α-quartz germanium dioxide, (Hf_Ge–Si_Ge) defect complex, charge +1, spin 1/2, about C1 symmetry, nucleus: O with 1 Ge at 1.74 Å and 1 Hf at 1.91 Å, 3.1 Å from the atom with the most spin by hybrid DFT (HSE06) (remark: HSE06, which gave the structure, may spread the hole too far) -> ¹⁷O isotropic hyperfine coupling constant -5.49 MHz, anisotropic ¹⁷O hyperfine coupling constant b (A∥ = a + 2b) -8.65 MHz, C_Q(¹⁷O) -4.47 MHz, η 0.51, Voronoi spin population of the atom 0.052 electrons, s-orbital spin population in the atom's PAW sphere 0.001 electrons